Calculated properties

Cu4MnSe4 (I-42m, #121) by r2SCAN -> cell parameter a 5.570 Å, length of lattice vector c 11.25 Å, density ρ 5.946 g/cm^3, mean distance to the closest neighbouring atom 2.416 Å, shortest Mn–neighbor distance in the first coordination shell 2.468 Å, d_max from Mn to its first coordination shell 2.785 Å
thortveitite-type dimagnesium diphosphate by optB88-vdW -> formation enthalpy -2.7 eV/atom
Rb2TaSBr5 (I4mm, #107) by PBEsol (remark: without LO-TO splitting) -> highest phonon wavenumber at q = 0 (without LO–TO splitting) 466 cm-1
TiVCSi (P-3m1, #164) by rMS-RPBEl -> volume 12 Å3/atom
Sc2InN3 (Immm, #71) by HSEsol -> calculated energy band gap 2.2 eV
CuIn4P4Se (R3m) by r2SCAN+SOC (remark: doubtful: it includes the strain energy of another functional's geometry) -> formation enthalpy -0.3 eV/atom
RbMg4P2As (P4/mmm) by r2SCAN+SOC -> formation enthalpy -0.8 eV/atom
CaLaRh2 (Fm-3m) by r2SCAN -> intrinsic resistivity at 300 K 13 μΩ cm